* NiPtHf₂Si₂ (No. 160): mBEEF hole effective mass mh* harmonically averaged over directions 0.708 mₑ
* C₂₂H₂₄S₂ (No. 2), under 2 GPa: HSEsol (remark: doubtful) hole effective mass mh* harmonically averaged over directions 2.100 mₑ